Computed values

| compound | space group | case | functional | formation energy [eV/atom] |
|---|---|---|---|---|
| CsTlCdBr4 | Ama2 | - | DFT (PBE) | -1.17 |
| BaSrEr2Se3S2 | Cmc21 | - | DFT (PBE) | -2.02 |
| Ba5Pb3O | I4/mcm | - | DFT (PBE) | -1.00 |
| TlV2F6 | C2/m | - | r²SCAN+U | -2.89 |
| SrCoScO5 | C2/c | - | r²SCAN+U | -2.25 |
| Ho5O5Br3Cl2 | R-3m | - | r²SCAN+rVV10 | -3.40 |
| KCrF5 | Immm | - | r²SCAN+U | -2.82 |
| MnScO3 | R3 | - | r2SCAN meta-GGA | -2.92 |
| Y2Os5B2 | R-3m | - | DFT (PBE) | -0.26 |
| TaIrBe | Pnma | - | DFT (PBE) | -0.43 |
| LaBiO2Te | Cmcm | - | r²SCAN+D4 | -2.17 |
| NdAsO4 | I41/amd | - | r2SCAN meta-GGA | -2.56 |
| PbCu2Cl6 | P21 | - | r²SCAN+rVV10 | -0.98 |
| (H3O)KSO4 | P21/c | - | r²SCANh | -1.47 |
| Ta9Re2Ni2C7 | I4/mmm | - | r2SCAN meta-GGA | -0.59 |
| TlCa2LuO5 | Cmc21 | spin-paired calculation | r2SCAN meta-GGA | -2.70 |